| Crystal | Symmetry | System | Functional | Result |
|---|---|---|---|---|
| NaLiTlBi | F-43m | - | r²SCAN+rVV10 | density 7.39 g/cm³; energy above competing phases 24 meV/atom; cohesive energy 2.29 eV/atom |
| Mg3Cd5Sb8 | P1 | - | r²SCAN+rVV10 | density 5.84 g/cm³; energy above competing phases 23 meV/atom; cohesive energy 2.34 eV/atom |
| Ni5Al6O14 | Cmmm | - | r²SCAN | density 4.82 g/cm³; energy above competing phases 22 meV/atom; cohesive energy 5.82 eV/atom |
| Rb2SnTe4 | C2/m | - | r²SCAN+rVV10 | density 4.47 g/cm³; energy above competing phases 67 meV/atom; cohesive energy 2.84 eV/atom |
| Sr2Mg4InGa2AlN8 | P2/m | - | r²SCAN | density 4.67 g/cm³; energy above competing phases 16 meV/atom; cohesive energy 4.23 eV/atom |
| LaNb3O6 | P6322 | - | r²SCAN | density 6.25 g/cm³; energy above competing phases -45 meV/atom; cohesive energy 7.01 eV/atom |
| CaNi2O4 | P21/m | - | r²SCAN | density 4.71 g/cm³; energy above competing phases 11 meV/atom; cohesive energy 4.97 eV/atom |
| TiTa3 | Pm-3n | - | r²SCAN | density 13.63 g/cm³; energy above competing phases 37 meV/atom; cohesive energy 7.11 eV/atom; states at Fermi level 1.12 per eV per atom |
| chalcopyrite AuInS2 | - | - | r²SCAN+rVV10 | density 6.55 g/cm³; cohesive energy 3.52 eV/atom; states at Fermi level 0.006 per eV per atom |
| CaHfZrN3 | P-3m1 | - | r²SCAN | density 7.70 g/cm³; energy above competing phases 15 meV/atom; cohesive energy 6.60 eV/atom; states at Fermi level 0.18 per eV per atom |
| Ca5Sm2Rh | P-6m2 | spin polarization neglected | r²SCAN | density 3.33 g/cm³; states at Fermi level 1.189 per eV per atom |
| Cu2AgSnP7 | P21/m | - | r²SCAN | density 4.69 g/cm³; energy above competing phases 29 meV/atom; cohesive energy 3.54 eV/atom |